Compound  Symmetry  Theory  Density of states at the Fermi energy [per eV per atom]
ZrV2Ru3  P4/mmm  DFT (r2SCAN)  0.77
MgNbGe  P4/nmm  DFT (r2SCAN)  0.37